K2CrO7S in P2_1/c, monoclinic was studied in r²SCAN with spin–orbit coupling, where its VB spin splitting equals 0.00 meV, its VB spin-splitting coefficient α equals 0.00 eV Å, its CB spin splitting equals 0.00 meV and its SOC-induced spin-splitting parameter α (conduction band) equals 0.00 eV Å. MgCs6Br8 in Fm-3m, cubic was studied in r²SCAN with spin–orbit coupling, where its VB spin splitting equals 0.00 meV, its VB spin-splitting coefficient α equals 0.00 eV Å, its CB spin splitting equals 0.00 meV and its SOC-induced spin-splitting parameter α (conduction band) equals 0.00 eV Å. Within r²SCAN with spin–orbit coupling, BiAsS3 in Pnma, orthorhombic is found to have a VB spin splitting of 0.00 meV, a VB spin-splitting coefficient α of 0.00 eV Å, a CB spin splitting of 0.00 meV and a SOC-induced spin-splitting parameter α (conduction band) of 0.00 eV Å. Within r²SCAN with spin–orbit coupling, ScAuTe2 in P2_1/c, monoclinic is found to have a VB spin splitting of 0.00 meV, a VB spin-splitting coefficient α of 0.00 eV Å, a CB spin splitting of 0.00 meV and a SOC-induced spin-splitting parameter α (conduction band) of 0.00 eV Å. Within r²SCAN with spin–orbit coupling, ZnTa2O6 (zinc tantalate) in C2/m, monoclinic is found to have a VB spin splitting of 0.00 meV, a VB spin-splitting coefficient α of 0.00 eV Å, a CB spin splitting of 0.00 meV and a SOC-induced spin-splitting parameter α (conduction band) of 0.00 eV Å. Within r²SCAN with spin–orbit coupling, BiK4F in Cmcm, orthorhombic is found to have a VB spin splitting of 0.00 meV, a VB spin-splitting coefficient α of 0.00 eV Å, a CB spin splitting of 0.00 meV and a SOC-induced spin-splitting parameter α (conduction band) of 0.00 eV Å. Within r²SCAN with spin–orbit coupling, Ag2BaGeTe3S in P1, triclinic is found to have a VB spin splitting of 61 meV, a VB spin-splitting coefficient α of 0.67 eV Å, a CB spin splitting of 38 meV and a SOC-induced spin-splitting parameter α (conduction band) of 0.68 eV Å. Within r²SCAN with spin–orbit coupling, NaSbTeS in R3m is found to have a VB spin splitting of 160 meV, a CB spin splitting of 26 meV and a SOC-induced spin-splitting parameter α (conduction band) of 0.82 eV Å. C5H11NO in P21/c was studied in r²SCAN with spin–orbit coupling, where its VB spin splitting equals 0.00 meV, its VB spin-splitting coefficient α equals 0.00 eV Å, its CB spin splitting equals 0.00 meV and its SOC-induced spin-splitting parameter α (conduction band) equals 0.00 eV Å. Within r²SCAN with spin–orbit coupling, NbLaBa2O6 in I4/m, tetragonal is found to have a VB spin splitting of 0.00 meV, a VB spin-splitting coefficient α of 0.00 eV Å, a CB spin splitting of 0.00 meV and a SOC-induced spin-splitting parameter α (conduction band) of 0.00 eV Å. K4RbBr5 in Immm, orthorhombic was studied in r²SCAN with spin–orbit coupling, where its VB spin splitting equals 0.00 meV, its VB spin-splitting coefficient α equals 0.00 eV Å, its CB spin splitting equals 0.00 meV and its SOC-induced spin-splitting parameter α (conduction band) equals 0.00 eV Å. Within r²SCAN with spin–orbit coupling, LiKP2O6 in C2/c, monoclinic is found to have a VB spin splitting of 0.00 meV, a VB spin-splitting coefficient α of 0.00 eV Å, a CB spin splitting of 0.00 meV and a SOC-induced spin-splitting parameter α (conduction band) of 0.00 eV Å. Within r²SCAN with spin–orbit coupling, LaPb6O7Br in Cmcm, orthorhombic is found to have a VB spin splitting of 0.00 meV, a VB spin-splitting coefficient α of 0.00 eV Å, a CB spin splitting of 0.00 meV and a SOC-induced spin-splitting parameter α (conduction band) of 0.00 eV Å. Within r²SCAN with spin–orbit coupling, C6H16BrN in P21 is found to have a VB spin splitting of 0.00 meV and a CB spin splitting of 0.00 meV. Within r²SCAN with spin–orbit coupling, LiAlI4O12 in P-1, triclinic is found to have a VB spin splitting of 0.00 meV, a VB spin-splitting coefficient α of 0.00 eV Å, a CB spin splitting of 0.00 meV and a SOC-induced spin-splitting parameter α (conduction band) of 0.00 eV Å. Within r²SCAN with spin–orbit coupling, SrPb2SnCl8 in Pmmm is found to have a VB spin splitting of 0.00 meV, a VB spin-splitting coefficient α of 0.00 eV Å, a CB spin splitting of 0.00 meV and a SOC-induced spin-splitting parameter α (conduction band) of 0.00 eV Å. RhGaSr3O6 in R-3c, rhombohedral was studied in r²SCAN with spin–orbit coupling, where its VB spin splitting equals 0.00 meV, its VB spin-splitting coefficient α equals 0.00 eV Å, its CB spin splitting equals 0.00 meV and its SOC-induced spin-splitting parameter α (conduction band) equals 0.00 eV Å. Fr2B12H12 in Fm-3, cubic was studied in r²SCAN with spin–orbit coupling, where its VB spin splitting equals 0.00 meV, its VB spin-splitting coefficient α equals 0.00 eV Å, its CB spin splitting equals 0.00 meV and its SOC-induced spin-splitting parameter α (conduction band) equals 0.00 eV Å. Within r²SCAN with spin–orbit coupling, LiAcC2N4 in P2_1/m, monoclinic is found to have a VB spin splitting of 0.00 meV, a VB spin-splitting coefficient α of 0.00 eV Å, a CB spin splitting of 0.00 meV and a SOC-induced spin-splitting parameter α (conduction band) of 0.00 eV Å. Within r²SCAN with spin–orbit coupling, BaCu2GeSeS3 in P1 is found to have a VB spin splitting of 0.00 meV, a VB spin-splitting coefficient α of 0.05 eV Å, a CB spin splitting of 0.00 meV and a SOC-induced spin-splitting parameter α (conduction band) of 0.07 eV Å. Within r²SCAN with spin–orbit coupling, Mg3SrSiN4 in I4_1/a, tetragonal is found to have a VB spin splitting of 0.00 meV, a VB spin-splitting coefficient α of 0.00 eV Å, a CB spin splitting of 0.00 meV and a SOC-induced spin-splitting parameter α (conduction band) of 0.00 eV Å. Within r²SCAN with spin–orbit coupling, Sr3LuRhO6 in R-3c is found to have a VB spin splitting of 0.00 meV, a VB spin-splitting coefficient α of 0.00 eV Å, a CB spin splitting of 0.00 meV and a SOC-induced spin-splitting parameter α (conduction band) of 0.00 eV Å. RuMg2H4 in Cmcm, orthorhombic was studied in r²SCAN with spin–orbit coupling, where its VB spin splitting equals 0.00 meV, its VB spin-splitting coefficient α equals 0.00 eV Å, its CB spin splitting equals 0.00 meV and its SOC-induced spin-splitting parameter α (conduction band) equals 0.00 eV Å. TcNa3O5 in P3_121, trigonal was studied in r²SCAN with spin–orbit coupling, where its VB spin splitting equals 2 meV and its CB spin splitting equals 0.00 meV.